Relaxed structures from a DFT study of these cases:
- a C vacancy with 2 N in place of 2 Si beside it near the interface of SiO2 on the polar faces of 4H-SiC
- a C vacancy near the interface of SiO2 on the polar faces of 4H-SiC

They can include metastable forms and reference structures, such as a clean host or a free molecule. Learned potentials proposed many of the starting structures, and made any amorphous part.

A periodic cell (C90H8N2O63Si118, charge +2), relaxed in r2SCAN:
281
Lattice="11.0972 0 0 -0.4268 11.089 0 -0.8096 0.6209 25.9901" pbc="T T T"
C 4.044 4.642 0.513
C 3.154 7.637 0.633
C 4.92 1.641 0.662
C 0.957 5.312 0.74
C 6.14 6.872 0.714
C 8.259 9.04 0.714
C 10.834 0.126 0.773
C 7.944 1.052 0.753
C 1.871 2.393 0.776
C 9.997 3.061 0.797
C 7.017 3.9 0.794
C 9.17 6.078 0.827
C 0.169 8.302 0.818
C 5.289 9.825 0.8
C 2.303 10.573 0.772
Si 3.614 2.907 1.242
Si 2.741 5.864 1.175
Si 5.721 5.139 1.302
Si 4.86 8.094 1.342
Si 7.018 10.332 1.282
Si 1.443 0.672 1.388
Si 6.581 2.185 1.361
Si 0.589 3.589 1.392
Si 8.723 4.327 1.399
Si -0.239 6.597 1.445
Si 7.838 7.332 1.359
Si 1.882 8.831 1.351
Si 9.967 9.513 1.384
Si 4.019 11.053 1.374
Si 9.618 1.377 1.508
C 2.741 5.857 3.143
C 3.609 2.91 3.182
C 5.715 5.121 3.214
C 7.862 7.33 3.25
C 4.862 8.082 3.238
C 1.894 8.819 3.249
C 7.018 10.323 3.213
C 1.454 0.679 3.276
C 6.581 2.163 3.258
C 0.603 3.619 3.279
C 8.722 4.366 3.281
C -0.232 6.583 3.305
C 9.985 9.534 3.275
C 4.022 11.048 3.263
C 9.586 1.399 3.353
Si 2.326 4.139 3.823
Si 4.44 6.35 3.84
Si 6.577 8.581 3.845
Si 6.158 0.444 3.877
Si 3.169 1.19 3.864
Si 0.197 1.903 3.934
Si 8.282 2.644 3.909
Si 5.3 3.398 3.858
Si 10.43 4.855 3.902
Si 7.425 5.604 3.864
Si 1.486 7.086 3.859
Si 9.569 7.816 3.895
Si 3.595 9.321 3.879
Si 0.605 10.037 3.889
Si 8.71 10.761 3.913
C 2.328 4.143 5.741
C 6.157 0.437 5.789
C 3.168 1.189 5.779
C 0.19 1.901 5.823
C 8.28 2.643 5.807
C 5.307 3.392 5.778
C 10.428 4.862 5.791
C 7.434 5.606 5.767
C 4.454 6.351 5.768
C 1.487 7.092 5.767
C 9.574 7.82 5.786
C 6.576 8.574 5.755
C 3.6 9.326 5.793
C 0.609 10.039 5.796
C 8.703 10.764 5.807
Si 1.473 0.669 6.424
Si 9.564 1.403 6.405
Si 6.571 2.152 6.422
Si 3.597 2.913 6.38
Si 0.627 3.641 6.382
Si 8.713 4.374 6.394
Si 5.738 5.114 6.396
Si 2.753 5.858 6.385
Si -0.224 6.594 6.378
Si 7.856 7.338 6.368
Si 4.876 8.083 6.388
Si 1.898 8.817 6.404
Si 9.995 9.543 6.412
Si 6.991 10.282 6.409
Si 4.024 11.059 6.403
C 1.48 0.665 8.342
C 9.556 1.401 8.284
C 3.584 2.928 8.277
C 0.63 3.642 8.265
C 8.723 4.371 8.29
C 5.754 5.104 8.319
C 2.752 5.86 8.292
C -0.213 6.603 8.265
C 7.854 7.342 8.253
C 4.874 8.088 8.308
C 1.908 8.822 8.32
C 9.994 9.551 8.306
C 6.973 10.274 8.323
C 4.024 11.082 8.333
C 6.57 2.129 8.367
Si 9.162 6.136 8.836
Si 7.87 0.885 8.936
Si 1.889 2.415 8.91
Si 10.031 3.119 8.857
Si 7.028 3.832 8.943
Si 4.031 4.638 8.912
Si 1.046 5.358 8.912
Si 6.165 6.85 8.906
Si 3.177 7.572 8.923
Si 0.19 8.328 8.911
Si 8.28 9.05 8.91
Si 5.248 9.826 8.946
Si -0.682 11.282 8.949
Si 4.825 1.733 8.998
Si 2.37 10.535 8.956
N 7.982 0.7 10.69
C 10.05 3.124 10.71
C 9.178 6.172 10.691
C 1.92 2.402 10.808
C 4.052 4.617 10.817
C 1.053 5.347 10.83
C 6.168 6.854 10.811
C 3.19 7.558 10.844
C 0.203 8.348 10.814
C 8.253 9.046 10.807
C -0.686 11.318 10.827
C 7.038 3.771 10.881
C 5.125 9.934 10.936
C 2.563 10.55 10.934
Si 8.813 4.419 11.14
Si 3.66 2.857 11.343
Si 1.469 0.684 11.407
Si 5.766 5.09 11.419
Si -0.236 6.591 11.41
Si 7.888 7.319 11.409
Si 1.917 8.778 11.45
Si 9.99 9.603 11.401
Si 6.998 10.3 11.411
Si 9.33 1.584 11.513
Si 0.61 3.614 11.454
Si 2.764 5.822 11.462
Si 4.87 8.049 11.492
C 3.93 10.632 11.584
C 7.383 2.669 11.852
C 8.81 4.423 12.872
N 4.063 11.056 13.005
C 1.492 0.66 13.235
C 6.7 2.305 13.174
C 5.838 5.118 13.28
C -0.264 6.567 13.314
C 7.908 7.305 13.301
C 1.881 8.797 13.321
C 10.008 9.584 13.271
C 7.032 10.325 13.283
C 3.647 2.864 13.365
C 0.594 3.633 13.398
C 2.806 5.85 13.369
C 4.932 8.07 13.433
C 9.598 1.487 13.477
Si 6.234 0.53 13.736
Si 3.18 1.114 13.818
Si 7.669 5.483 13.84
Si 8.444 2.945 13.937
Si 5.37 3.434 13.889
Si 10.255 4.835 13.904
Si 1.424 7.043 13.931
Si 9.606 7.847 13.862
Si 0.598 10.053 13.894
Si 8.747 10.821 13.949
Si 0.275 1.886 13.998
Si 2.281 4.161 14.012
Si 4.569 6.28 13.953
Si 6.686 8.562 13.976
Si 3.509 9.014 14.113
C 8.755 4.47 15.2
O 5.92 0.597 15.329
O 3.1 0.783 15.426
H 1.279 7.128 15.377
O 5.539 3.595 15.526
O 9.553 7.973 15.487
O 0.652 10.2 15.53
O 0.637 1.704 15.613
O 2.049 4.416 15.628
O 4.8 6.141 15.57
O 7.005 8.607 15.594
O 8.72 10.55 15.566
O 3.323 8.866 15.702
Si 8.512 9.041 16.145
Si 1.628 0.516 16.174
H 8.725 4.489 16.285
Si 5.211 4.861 16.503
Si 6.17 0.752 16.962
Si 2.419 5.044 17.088
O 2.436 6.663 17.093
O 7.495 1.658 17.18
Si 3.047 8.155 17.186
O 3.906 4.489 17.378
O 4.897 1.499 17.639
O 6.3 5.244 17.617
O 5.94 10.349 17.585
O 8.814 8.989 17.698
O 4.504 8.101 17.839
O 1.344 11.484 17.776
O 9.992 1.481 17.901
O 2.02 9.028 18.061
Si 8.563 2.088 18.336
O 1.505 4.498 18.295
H -0.342 1.789 18.401
O 8.68 3.716 18.457
Si 5.592 9.065 18.541
O 8.954 6.447 18.613
Si 8.428 7.962 18.892
O 6.814 8.082 18.919
Si 1.496 10.302 18.927
Si 4.582 2.204 19.084
Si 5.907 5.022 19.225
O 3.017 2.571 19.253
O 5.518 3.465 19.366
Si 8.713 5.04 19.41
Si 1.896 3.655 19.645
O 0.064 10.086 19.628
O 8.047 1.423 19.727
H 4.849 5.918 19.679
O 4.977 9.608 19.911
O 0.528 2.917 20.138
O 7.255 5.227 20.092
O 2.561 10.605 20.119
O 5 1.142 20.207
O 9.098 8.529 20.231
O 9.838 4.821 20.538
Si 4.11 10.753 20.626
Si 10.088 9.682 20.786
O 2.41 4.621 20.858
Si 8.605 1.137 21.225
Si -0.525 3.553 21.239
O 9.187 10.95 21.233
O 9.494 2.437 21.643
O 1.036 6.674 21.749
O -0.221 9.024 22.039
O 7.319 0.928 22.197
Si 1.628 5.22 22.165
O 4.522 10.66 22.183
O 0.39 4.17 22.442
Si 0.194 7.638 22.748
Si 5.601 11.512 23.065
O 9.963 6.805 23.208
O 2.506 5.461 23.503
O 5.181 1.546 23.827
O 1.149 7.926 24.03
O 8.82 4.478 24.114
O 4.139 3.706 24.249
O 9.735 2.045 24.311
O 5.051 6.008 24.316
O 3.93 8.212 24.28
O 6.67 8.247 24.299
O 2.372 10.139 24.345
O 8.694 10.386 24.343
O 6.143 10.649 24.304
O -0.018 11.256 24.344
O 2.597 1.612 24.389
Si 9.581 5.894 24.483
Si 3.664 5.175 24.61
Si 4.065 2.208 24.762
Si 5.305 7.526 24.831
Si 2.431 8.582 24.768
Si 7.303 9.677 24.845
Si 1.481 11.34 24.915
Si 9.612 11.643 24.892
Si 8.777 3.135 25.054
O 7.423 2.152 25.344
O -0.102 5.677 25.299
O 8.547 6.784 25.371
H 0.981 3.025 25.671
H 6.237 4.506 25.689
H -0.659 8.875 25.712
H 4.447 10.458 25.697

A periodic cell (C90H8N2O63Si118, charge +2), relaxed in r2SCAN:
281
Lattice="11.0972 0 0 -0.4268 11.089 0 -0.8096 0.6209 25.9901" pbc="T T T"
C 4.051 4.626 0.516
C 3.161 7.62 0.634
C 7.952 1.034 0.746
C 4.923 1.625 0.658
C 0.964 5.295 0.739
C 6.148 6.857 0.71
C 8.267 9.022 0.708
C 10.841 0.108 0.768
C 1.876 2.375 0.773
C 10.004 3.043 0.793
C 7.025 3.884 0.788
C 9.177 6.062 0.827
C 0.176 8.283 0.817
C 5.296 9.809 0.796
C 2.308 10.554 0.769
Si 3.617 2.89 1.235
Si 2.746 5.848 1.173
Si 6.587 2.168 1.349
Si 5.729 5.124 1.295
Si 4.868 8.077 1.337
Si 1.889 8.812 1.348
Si 7.027 10.314 1.272
Si 1.449 0.654 1.383
Si 0.595 3.572 1.389
Si 8.731 4.312 1.393
Si -0.231 6.58 1.445
Si 7.845 7.316 1.355
Si 9.974 9.495 1.379
Si 4.024 11.035 1.364
Si 9.626 1.358 1.499
C 2.746 5.84 3.145
C 6.589 2.145 3.248
C 3.612 2.891 3.178
C 5.723 5.107 3.206
C 7.87 7.314 3.248
C 4.872 8.065 3.235
C 1.9 8.8 3.249
C 7.029 10.305 3.204
C 1.461 0.662 3.275
C 9.597 1.382 3.344
C 0.611 3.603 3.279
C 8.73 4.352 3.275
C -0.223 6.567 3.307
C 9.995 9.517 3.271
C 4.028 11.028 3.256
Si 5.304 3.385 3.836
Si 2.333 4.122 3.821
Si 4.446 6.333 3.834
Si 6.588 8.567 3.844
Si 6.167 0.42 3.857
Si 3.177 1.169 3.855
Si 0.204 1.889 3.931
Si 8.296 2.629 3.889
Si 10.439 4.84 3.901
Si 7.433 5.59 3.86
Si 1.494 7.07 3.866
Si 9.577 7.8 3.894
Si 3.601 9.299 3.87
Si 0.613 10.019 3.888
Si 8.721 10.745 3.905
C 6.166 0.412 5.77
C 3.18 1.16 5.782
C 0.197 1.89 5.821
C 8.297 2.631 5.785
C 5.306 3.377 5.752
C 2.333 4.125 5.75
C 10.437 4.848 5.791
C 7.438 5.591 5.764
C 4.457 6.334 5.755
C 1.496 7.077 5.781
C 9.583 7.804 5.784
C 6.588 8.566 5.757
C 3.605 9.294 5.787
C 0.619 10.024 5.796
C 8.72 10.752 5.797
Si 6.586 2.139 6.339
Si 1.474 0.657 6.421
Si 9.572 1.389 6.403
Si 3.6 2.891 6.353
Si 0.629 3.626 6.392
Si 8.721 4.362 6.39
Si 5.734 5.102 6.379
Si 2.765 5.842 6.4
Si -0.218 6.579 6.386
Si 7.864 7.326 6.371
Si 4.889 8.057 6.387
Si 1.904 8.805 6.422
Si 10.006 9.526 6.408
Si 7.016 10.276 6.412
Si 4.036 11.009 6.375
C 1.478 0.664 8.334
C 9.559 1.396 8.289
C 6.575 2.128 8.262
C 3.593 2.879 8.303
C 0.639 3.631 8.276
C 8.721 4.354 8.282
C 5.736 5.083 8.286
C 2.765 5.833 8.309
C -0.209 6.588 8.268
C 7.861 7.334 8.251
C 4.89 8.054 8.289
C 1.918 8.823 8.348
C 10.01 9.536 8.298
C 7.014 10.295 8.324
C 4.053 10.997 8.367
Si 4.883 1.649 8.676
Si 9.162 6.121 8.843
Si 1.877 2.399 8.942
Si 10.035 3.111 8.873
Si 6.999 3.826 8.892
Si 4.039 4.596 8.944
Si 1.05 5.35 8.93
Si 6.173 6.812 8.901
Si 3.193 7.561 8.939
Si 0.196 8.309 8.927
Si 8.299 9.049 8.917
Si -0.683 11.263 8.925
Si 7.851 0.942 8.954
Si 5.348 9.739 8.972
Si 2.343 10.556 8.991
C 10.051 3.103 10.734
C 9.158 6.135 10.69
N 5.463 9.6 10.735
C 1.855 2.407 10.838
C 7.016 3.662 10.782
C 4.046 4.495 10.848
C 1.052 5.352 10.841
C 6.174 6.756 10.788
C 3.217 7.56 10.843
C 0.2 8.321 10.817
C 8.281 9.087 10.807
C -0.708 11.275 10.816
C 7.751 1.084 10.905
C 2.43 10.585 10.981
Si 8.746 4.357 11.128
Si 5.784 5.003 11.402
Si -0.26 6.575 11.427
Si 7.868 7.308 11.402
Si 4.937 8.045 11.44
Si 9.992 9.548 11.422
Si 6.948 10.305 11.418
Si 1.385 0.722 11.467
Si 9.55 1.46 11.495
N 6.806 2.25 11.465
Si 0.579 3.647 11.49
Si 2.769 5.811 11.486
Si 1.907 8.777 11.478
Si 3.506 2.796 11.584
C 3.4 11.258 11.82
C 8.736 4.377 12.844
C 6.634 2.227 13.068
C 3.88 11.013 13.17
C 1.407 0.703 13.301
C 5.802 5.098 13.25
C -0.309 6.55 13.324
C 7.871 7.292 13.291
C 1.825 8.796 13.328
C 9.966 9.578 13.281
C 6.938 10.293 13.287
C 0.538 3.643 13.427
C 2.765 5.866 13.38
C 4.9 8.076 13.372
C 9.547 1.475 13.452
C 3.55 2.924 13.498
Si 6.112 0.514 13.756
Si 7.617 5.461 13.813
Si 8.336 2.908 13.868
Si 5.351 3.425 13.871
Si 10.172 4.815 13.892
Si 4.543 6.306 13.912
Si 1.387 7.072 13.935
Si 9.562 7.832 13.867
Si 0.555 10.059 13.927
Si 8.666 10.805 13.929
Si 3.073 1.19 13.999
Si 0.179 1.904 14.049
Si 6.628 8.543 13.97
Si 3.508 9.195 14.001
Si 2.208 4.217 14.074
C 8.672 4.423 15.167
O 5.965 0.667 15.372
H 1.233 7.146 15.381
O 5.568 3.587 15.503
O 4.825 6.148 15.523
O 9.507 7.97 15.49
O 8.654 10.545 15.548
O 2.947 0.937 15.605
O 6.959 8.578 15.592
O 3.338 8.971 15.621
O 0.593 10.229 15.565
O 0.46 1.717 15.669
O 1.936 4.496 15.671
Si 8.455 9.036 16.141
Si 1.473 0.559 16.26
H 8.635 4.44 16.252
Si 5.216 4.867 16.462
Si 6.209 0.796 16.991
Si 2.417 5.138 17.094
O 2.477 6.751 17.053
Si 3.075 8.259 17.091
O 7.521 1.718 17.213
O 3.891 4.513 17.314
O 6.295 5.242 17.591
O 6.017 10.396 17.605
O 4.924 1.512 17.682
O 8.778 9.001 17.694
O 4.528 8.181 17.76
O 1.618 0.435 17.858
O 10 1.478 18.01
O 2.063 9.117 18.012
O 1.535 4.627 18.342
Si 8.572 2.124 18.383
H -0.338 1.789 18.515
O 8.707 3.749 18.49
Si 5.596 9.11 18.522
O 8.949 6.478 18.629
Si 8.4 7.986 18.899
O 6.787 8.101 18.937
Si 1.472 10.31 18.942
Si 4.566 2.239 19.1
O 2.996 2.616 19.224
Si 5.89 5.058 19.198
O 5.486 3.51 19.381
Si 8.702 5.077 19.432
Si 1.903 3.716 19.647
H 4.832 5.97 19.622
O 0.062 10.005 19.653
O 8.015 1.471 19.767
O 4.941 9.659 19.873
O 0.52 2.991 20.127
O 7.229 5.264 20.081
O 2.529 10.632 20.141
O 4.946 1.197 20.259
O 9.046 8.55 20.253
O 9.804 4.865 20.588
Si 4.084 10.784 20.626
Si 10.064 9.676 20.804
O 2.435 4.634 20.892
Si 8.61 1.16 21.241
Si -0.53 3.594 21.247
O 9.196 10.975 21.234
O 9.511 2.455 21.655
O 1.043 6.692 21.761
O -0.264 9.024 22.074
O 7.336 0.935 22.227
Si 1.635 5.237 22.179
O 4.532 10.655 22.177
O 0.391 4.194 22.456
Si 0.183 7.639 22.757
Si 5.606 11.504 23.064
O 9.962 6.788 23.212
O 2.504 5.481 23.524
O 5.188 1.533 23.838
O 1.134 7.926 24.046
O 8.821 4.462 24.115
O 4.121 3.693 24.241
O 9.749 2.029 24.311
O 5.063 5.986 24.322
O 3.93 8.184 24.278
O 6.676 8.228 24.294
O 2.388 10.123 24.349
O 8.696 10.371 24.339
O 6.141 10.63 24.303
O -0.012 11.229 24.342
O 2.595 1.595 24.388
Si 9.586 5.876 24.482
Si 3.667 5.165 24.611
Si 4.062 2.194 24.756
Si 5.311 7.508 24.825
Si 2.433 8.563 24.767
Si 7.306 9.661 24.836
Si 1.487 11.319 24.91
Si 9.619 11.623 24.885
Si 8.787 3.117 25.048
O 7.435 2.133 25.338
O -0.098 5.656 25.301
O 8.555 6.77 25.373
H 0.984 3.008 25.667
H 6.246 4.492 25.683
H -0.651 8.854 25.711
H 4.455 10.44 25.692

A periodic cell (C90H8N2O63Si118, charge +1, net moment 1 μB), relaxed in r2SCAN:
281
Lattice="11.0972 0 0 -0.4268 11.089 0 -0.8096 0.6209 25.9901" pbc="T T T"
C 4.069 4.614 0.512
C 3.18 7.606 0.63
C 7.974 1.023 0.746
C 4.946 1.615 0.658
C 0.983 5.283 0.733
C 6.167 6.842 0.705
C 8.285 9.012 0.701
C 10.863 0.097 0.767
C 1.899 2.363 0.771
C 10.027 3.032 0.791
C 7.045 3.87 0.786
C 9.196 6.049 0.822
C 0.196 8.272 0.81
C 5.317 9.798 0.79
C 2.33 10.542 0.768
Si 3.639 2.878 1.242
Si 2.765 5.833 1.174
Si 5.748 5.109 1.296
Si 7.865 7.303 1.35
Si 4.888 8.066 1.333
Si 1.909 8.8 1.348
Si 7.046 10.303 1.275
Si 1.472 0.642 1.386
Si 6.608 2.156 1.355
Si 0.619 3.561 1.389
Si 8.751 4.298 1.395
Si -0.212 6.568 1.44
Si 9.995 9.483 1.376
Si 4.047 11.024 1.369
Si 9.647 1.348 1.502
C 2.765 5.823 3.139
C 6.608 2.131 3.249
C 3.635 2.876 3.18
C 5.742 5.089 3.205
C 7.891 7.3 3.237
C 4.892 8.053 3.224
C 1.922 8.786 3.244
C 7.049 10.293 3.202
C 1.486 0.649 3.274
C 9.617 1.372 3.344
C 0.637 3.59 3.274
C 8.751 4.334 3.274
C -0.203 6.554 3.298
C 10.016 9.503 3.264
C 4.051 11.016 3.256
Si 2.359 4.104 3.834
Si 4.463 6.321 3.826
Si 6.608 8.55 3.837
Si 6.187 0.41 3.871
Si 3.203 1.156 3.871
Si 0.228 1.877 3.929
Si 8.308 2.612 3.903
Si 5.325 3.364 3.854
Si 10.463 4.826 3.896
Si 7.453 5.575 3.855
Si 1.515 7.055 3.862
Si 9.598 7.786 3.89
Si 3.624 9.288 3.874
Si 0.636 10.008 3.887
Si 8.743 10.732 3.902
C 4.471 6.323 5.735
C 6.609 8.542 5.741
C 6.188 0.396 5.777
C 3.209 1.146 5.792
C 0.223 1.879 5.81
C 8.301 2.609 5.799
C 5.327 3.356 5.768
C 2.366 4.101 5.761
C 10.464 4.833 5.779
C 7.459 5.575 5.751
C 1.516 7.059 5.77
C 9.604 7.789 5.778
C 3.63 9.285 5.78
C 0.642 10.013 5.79
C 8.744 10.737 5.787
Si 1.502 0.649 6.421
Si 9.599 1.378 6.39
Si 6.585 2.112 6.415
Si 3.635 2.864 6.416
Si 0.657 3.613 6.393
Si 8.748 4.344 6.374
Si 5.745 5.092 6.36
Si 2.785 5.825 6.395
Si -0.197 6.564 6.38
Si 7.884 7.305 6.366
Si 4.908 8.043 6.376
Si 1.93 8.789 6.408
Si 10.03 9.514 6.403
Si 7.037 10.251 6.396
Si 4.065 10.998 6.415
C 8.754 4.341 8.248
C 5.738 5.089 8.242
C 7.885 7.309 8.248
C 1.507 0.658 8.328
C 9.601 1.383 8.261
C 3.634 2.847 8.346
C 0.659 3.621 8.279
C 2.786 5.822 8.303
C -0.189 6.576 8.263
C 4.914 8.036 8.278
C 1.937 8.801 8.322
C 10.036 9.524 8.291
C 7.041 10.252 8.285
C 4.08 10.972 8.348
C 6.559 2.091 8.359
Si 7.015 3.847 8.831
Si 9.186 6.096 8.84
Si 7.902 0.891 8.913
Si 10.051 3.098 8.862
Si 4.061 4.582 8.936
Si 1.073 5.341 8.924
Si 6.19 6.797 8.898
Si 3.216 7.552 8.925
Si 0.223 8.299 8.915
Si 8.326 9.023 8.906
Si 5.37 9.728 8.946
Si -0.648 11.255 8.915
Si 4.846 1.573 9.036
Si 1.912 2.4 8.952
Si 2.377 10.532 8.956
C 7.053 4.023 10.63
C 10.062 3.096 10.732
C 9.208 6.123 10.696
N 5.5 9.603 10.721
C 8.022 0.761 10.758
C 1.078 5.356 10.838
C 6.188 6.793 10.8
C 3.241 7.579 10.831
C 0.248 8.329 10.805
C 8.338 9.019 10.802
C -0.642 11.27 10.81
N 4.513 1.404 10.941
C 1.895 2.433 10.865
C 4.07 4.553 10.853
C 2.488 10.592 10.91
Si 8.768 4.356 11.144
Si 1.448 0.726 11.449
Si 5.783 5.063 11.444
Si -0.221 6.587 11.414
Si 7.905 7.278 11.401
Si 4.956 8.067 11.429
Si 10.034 9.542 11.411
Si 7.014 10.224 11.412
Si 9.589 1.442 11.489
Si 0.601 3.647 11.485
Si 2.791 5.839 11.476
Si 1.952 8.816 11.454
Si 3.577 2.883 11.559
C 3.607 11.322 11.584
C 8.729 4.348 12.87
C 3.944 11.101 13.097
C 1.447 0.703 13.286
C 5.812 5.105 13.319
C -0.285 6.558 13.31
C 7.897 7.286 13.295
C 1.857 8.819 13.305
C 9.999 9.578 13.277
C 6.979 10.29 13.285
C 0.562 3.653 13.437
C 2.785 5.887 13.378
C 4.918 8.109 13.362
C 9.576 1.474 13.457
C 3.577 2.948 13.494
C 6.646 2.232 13.754
Si 7.639 5.464 13.84
Si 6.12 0.46 13.851
Si 10.198 4.827 13.884
Si 4.548 6.351 13.933
Si 1.412 7.095 13.912
Si 9.588 7.834 13.865
Si 0.589 10.065 13.909
Si 8.697 10.797 13.928
Si 3.116 1.195 13.957
Si 0.21 1.903 14.023
Si 8.374 2.906 13.966
Si 6.651 8.547 13.961
Si 3.533 9.254 13.966
Si 5.323 3.473 14.067
Si 2.237 4.234 14.078
C 8.756 4.469 15.195
H 1.24 7.184 15.351
O 9.526 7.972 15.492
O 5.422 11.419 15.47
O 2.973 0.968 15.572
O 4.778 6.286 15.563
O 6.966 8.57 15.587
O 3.349 9.016 15.599
O 0.636 10.23 15.552
O 8.677 10.533 15.555
O 0.457 1.698 15.672
O 5.393 3.738 15.689
O 2.001 4.517 15.69
Si 8.457 9.021 16.142
Si 1.528 0.556 16.24
H 8.744 4.521 16.28
Si 5.14 5.064 16.583
Si 6.136 0.686 17.036
H 10.368 1.785 17.094
Si 2.346 5.222 17.128
O 2.356 6.838 17.056
Si 3.068 8.305 17.068
O 7.381 1.713 17.198
O 3.842 4.753 17.487
O 4.829 1.397 17.693
O 6.251 5.412 17.691
O 8.722 8.96 17.705
O 1.629 0.465 17.838
O 4.518 8.157 17.752
O 6.046 10.359 17.757
O 9.932 1.498 17.906
O 2.114 9.194 18.019
Si 8.507 2.111 18.312
O 1.451 4.639 18.339
O 8.622 3.738 18.445
O 8.898 6.449 18.646
Si 5.554 9.057 18.597
Si 8.364 7.958 18.926
Si 1.465 10.36 18.941
O 6.752 8.07 19.045
Si 4.549 2.211 19.077
O 2.999 2.65 19.192
O 5.522 3.463 19.272
Si 5.875 5.039 19.272
Si 8.674 5.034 19.43
Si 1.877 3.717 19.629
O 0.052 9.997 19.62
O 8.08 1.417 19.715
H 4.818 5.875 19.83
O 4.822 9.593 19.916
O 7.229 5.194 20.146
O 0.547 2.959 20.161
O 2.478 10.698 20.174
O 4.941 1.193 20.259
O 9.06 8.526 20.254
O 9.814 4.819 20.545
Si 4.042 10.791 20.645
Si 10.076 9.662 20.788
O 2.429 4.638 20.871
Si 8.632 1.14 21.213
Si -0.52 3.565 21.238
O 9.207 10.95 21.24
O 9.507 2.44 21.654
O 1.054 6.686 21.754
O -0.24 9.016 22.056
O 7.336 0.922 22.18
Si 1.636 5.226 22.169
O 4.515 10.674 22.19
O 0.382 4.198 22.452
Si 0.197 7.634 22.751
Si 5.622 11.507 23.051
O 9.975 6.786 23.208
O 2.514 5.465 23.513
O 5.227 1.541 23.843
O 1.149 7.919 24.039
O 8.842 4.449 24.11
O 4.131 3.682 24.236
O 9.774 2.019 24.31
O 5.073 5.975 24.313
O 3.946 8.172 24.274
O 6.69 8.22 24.29
O 2.405 10.109 24.346
O 8.718 10.363 24.337
O 6.168 10.622 24.277
O 0.011 11.221 24.342
O 2.627 1.576 24.382
Si 9.604 5.865 24.477
Si 3.676 5.154 24.606
Si 4.087 2.186 24.759
Si 5.327 7.494 24.824
Si 2.449 8.55 24.766
Si 7.324 9.654 24.831
Si 1.51 11.307 24.913
Si 9.642 11.614 24.887
Si 8.811 3.107 25.049
O 7.46 2.12 25.337
O -0.078 5.649 25.292
O 8.569 6.753 25.365
H 1.01 2.995 25.666
H 6.265 4.477 25.68
H -0.629 8.844 25.705
H 4.476 10.434 25.686
